First-principles data

Q: What does Tersoff (force field) give for cubic ZnO [F-43m, no. 216] (-2.4% strain along the [110] axis, no transverse cell relaxation)?
A: The energy relative to the unstrained structure is 5.192 meV/atom and the uniaxial stress (tension positive) is -6.138 GPa.

Q: What does EAM (force field) give for tetragonal TaPt8 [I4/mmm, no. 139] (uniaxial [100] strain of +0.8%)?
A: The energy relative to the unstrained structure is 0.401 meV/atom and the uniaxial stress (tension positive) is 1.034 GPa.

Q: What does rigid-ion Morse (force field) give for orthorhombic Ba3Sn2O7 [Cmmm, no. 65] (+2% (001) biaxial strain)?
A: The energy relative to the unstrained structure is 7.437 meV/atom and the avg. in-plane stress (+ = tension) is 3.766 GPa.

Q: What does SevenNet-0 (machine-learned potential) give for tetragonal Cu2InGaSe4 [I-4, no. 82] (uniaxial [110] strain of +1%)?
A: The energy relative to the unstrained structure is 0.339 meV/atom and the uniaxial stress (tension positive) is 0.457 GPa.